According to HSE06 ΔSCF on r²SCAN geometries, Li on the Be site in wurtzite BeO [P6₃mc] (charge -1, atom: Be with 4 O at 1.58 to 1.67 Å, 2.7 Å from the defect) (remark: such values missed their lab check, which had only other elements) has a Be 1s BE shift vs. pristine crystal of -0.82 eV.
At the HSE06 ΔSCF on r²SCAN geometries level, the vacancy-Be pair (V(N)–Be(B)) in h-BN (at the measured lattice, charge 0, atom: Be with 2 N at 1.56 Å, part of the defect) (remark: such values missed their lab check, which had only other elements) shows a Be 1s BE shift referenced to the beryllium-on-boron defect with charge -1 of 2.91 eV.
According to HSE06 ΔSCF on r²SCAN geometries, the P-Be pair (P(N)–Be(Ga)) in α-GaN (charge -1, atom: Be with 3 N at 1.78 to 1.79 Å and 1 P at 2.08 Å, part of the defect) (remark: such values missed their lab check, which had only other elements) has a Be 1s BE shift referenced to the beryllium-on-gallium defect with charge -1 of -0.56 eV.
According to r²SCAN ΔSCF, the S-Be pair (S(P)–Be(In)) in zinc-blende InP (charge 0, atom: Be with 3 P at 2.22 Å and 1 S at 2.36 Å, part of the defect) (remark: such values missed their lab check, which had only other elements; one k-point can split like atoms by about 0.3 eV) has a Be 1s BE shift referenced to the beryllium-on-indium defect with charge -1 of 0.77 eV.
According to HSE06 ΔSCF on r²SCAN geometries, the O-Be pair (Oᵢ–Be(Si)) in 4H-CSi [P6₃mc] (4H polytype, charge 0, on the Si site with 4 C at 1.89 to 1.90 Å, atom: Be with 1 O at 1.50 Å and 2 C at 1.71 Å, part of the defect) (remark: such values missed their lab check, which had only other elements) has a Be 1s BE shift referenced to the beryllium-on-silicon defect with charge -2 of 1.63 eV.